Computed values

Al(dmap)I2 adsorbed on Al-terminated Ni2Al3(10-11), dmap: 1-dimethylamino-2-propoxide / r²SCAN+rVV10//rev-vdW-DF2 (remark: the same calculation in rev-vdW-DF2 missed its lab check on binding energies; some starts fell apart, so it may be short-lived) / harmonic free energy of adsorption at 10 Pa (200 °C) -0.65 eV / harmonic free energy of adsorption at 10 Pa (300 °C) -0.36 eV / harmonic free energy of adsorption at 10 Pa (400 °C) -0.07 eV
AlH2(dmap) adsorbed on Ni(111), dmap: 1-dimethylamino-2-propoxide / optB88-vdW//rev-vdW-DF2 (remark: the same calculation in rev-vdW-DF2 missed its lab check on binding energies; some starts fell apart, so it may be short-lived) / harmonic free energy of adsorption at 10 Pa (200 °C) -1.02 eV / harmonic free energy of adsorption at 10 Pa (300 °C) -0.74 eV / harmonic free energy of adsorption at 10 Pa (400 °C) -0.47 eV